Calculated properties

- intermetallic MoPt₃ (Pm-3m): DFT (r2SCAN) mass per unit volume 18.35 g/cc, signed distance to the hull of all other phases (positive above) 152 meV/atom, cohesion energy 5.84 eV/atom, electronic density of states at the Fermi level N(E_F) 0.66 per eV per atom
- CoAs₂O₆ (P-31m): r2SCAN+rVV10 mass per unit volume 5.76 g/cc, signed distance to the hull of all other phases (positive above) -41 meV/atom, cohesion energy 4.52 eV/atom
- K4Zn3F10 (I4/mmm): r2SCAN+rVV10 mass per unit volume 3.83 g/cc, signed distance to the hull of all other phases (positive above) 0 meV/atom, cohesion energy 3.93 eV/atom
- BGGSe (P1): r2SCAN+rVV10 mass per unit volume 5.15 g/cc, signed distance to the hull of all other phases (positive above) -6 meV/atom, cohesion energy 3.84 eV/atom; vs measured: BaGa2GeSe6 (trigonal, R3): density = 5.201 g/cm³ (calculated from lattice parameters, X-ray)
- Sc₅Hf₅Ge₆ (scandium hafnium germanide) (Amm2): DFT (r2SCAN) mass per unit volume 8.24 g/cc, signed distance to the hull of all other phases (positive above) 31 meV/atom, cohesion energy 5.50 eV/atom, electronic density of states at the Fermi level N(E_F) 0.70 per eV per atom
- NiTe7Se8O32 (P1): DFT (r2SCAN) mass per unit volume 4.73 g/cc, signed distance to the hull of all other phases (positive above) 30 meV/atom, cohesion energy 3.62 eV/atom
- Ba₃SrO₄ (barium strontium oxide) (Pm-3m): DFT (r2SCAN) mass per unit volume 5.74 g/cc, signed distance to the hull of all other phases (positive above) 36 meV/atom, cohesion energy 5.19 eV/atom
- K₃BP₂ (C2/c): DFT (r2SCAN) mass per unit volume 1.82 g/cc, signed distance to the hull of all other phases (positive above) -103 meV/atom, cohesion energy 3.14 eV/atom; vs measured: K3BP2 (monoclinic): density = 1.802 g/cm³ (single crystal, X-ray density)
- OsVTe₃ (osmium vanadium telluride) (P2₁/m): r2SCAN+rVV10 mass per unit volume 8.10 g/cc, signed distance to the hull of all other phases (positive above) 283 meV/atom, cohesion energy 4.30 eV/atom, electronic density of states at the Fermi level N(E_F) 0.27 per eV per atom
- Rb₂Zr₃Te₆ (rubidium zirconium telluride) (C2/m): DFT (r2SCAN) mass per unit volume 5.16 g/cc, signed distance to the hull of all other phases (positive above) 1 meV/atom, cohesion energy 4.10 eV/atom, electronic density of states at the Fermi level N(E_F) 0.47 per eV per atom
- G-phase Ti₆Ni₁₆Ge₇: DFT (LDA) mass per unit volume 8.33 g/cc, signed distance to the hull of all other phases (positive above) 26 meV/atom, electronic density of states at the Fermi level N(E_F) 0.62 per eV per atom
- Ag2MgSiTe4 (I-4): DFT (r2SCAN) mass per unit volume 5.17 g/cc, signed distance to the hull of all other phases (positive above) 5 meV/atom, cohesion energy 2.99 eV/atom
- Hg₅Se₄S (R3m): DFT (r2SCAN) mass per unit volume 7.79 g/cc, signed distance to the hull of all other phases (positive above) 16 meV/atom, cohesion energy 1.77 eV/atom, electronic density of states at the Fermi level N(E_F) 0.01 per eV per atom
- Sc₄GeTe₃ (Cmmm): DFT (r2SCAN) mass per unit volume 5.39 g/cc, signed distance to the hull of all other phases (positive above) 15 meV/atom, cohesion energy 4.62 eV/atom, electronic density of states at the Fermi level N(E_F) 0.49 per eV per atom
- HfZr₅N₅ (hafnium zirconium nitride) (C2/m): DFT (r2SCAN) mass per unit volume 8.13 g/cc, signed distance to the hull of all other phases (positive above) 15 meV/atom, cohesion energy 7.13 eV/atom, electronic density of states at the Fermi level N(E_F) 0.40 per eV per atom
- cubic perovskite barium tin oxide: DFT (r2SCAN) mass per unit volume 7.16 g/cc, signed distance to the hull of all other phases (positive above) -36 meV/atom, cohesion energy 5.23 eV/atom; vs measured: density = 7.24 g/cm³ (cubic, 298 K)
- Hg2SeS (P3m1): r2SCAN+rVV10 mass per unit volume 7.79 g/cc, signed distance to the hull of all other phases (positive above) 43 meV/atom, cohesion energy 2.02 eV/atom, electronic density of states at the Fermi level N(E_F) 0.01 per eV per atom
- CCPSe (C2): r2SCAN+rVV10 mass per unit volume 4.88 g/cc, signed distance to the hull of all other phases (positive above) -19 meV/atom, cohesion energy 3.45 eV/atom
- DyCo₂Ge₂ (dysprosium cobalt germanide) (I4/mmm): DFT (r2SCAN) mass per unit volume 9.01 g/cc, signed distance to the hull of all other phases (positive above) -66 meV/atom, electronic density of states at the Fermi level N(E_F) 0.49 per eV per atom
- PbPd8Se15O40 (P1), no spin: HSE06+D3 mass per unit volume 5.30 g/cc
- La₂H₄Se (P-3m1): DFT (r2SCAN) mass per unit volume 5.63 g/cc, signed distance to the hull of all other phases (positive above) 117 meV/atom, cohesion energy 3.86 eV/atom
- intermetallic TiPd₂Cu (Pmmn): DFT (r2SCAN) mass per unit volume 9.54 g/cc, signed distance to the hull of all other phases (positive above) 15 meV/atom, cohesion energy 4.71 eV/atom, electronic density of states at the Fermi level N(E_F) 0.49 per eV per atom
- Cu3GaS4 (I-42m): hybrid DFT (HSE06) mass per unit volume 4.40 g/cc, signed distance to the hull of all other phases (positive above) 85 meV/atom
- MgZn₇O₈ (magnesium zinc oxide) (Cm): HSEsol mass per unit volume 5.47 g/cc, signed distance to the hull of all other phases (positive above) 13 meV/atom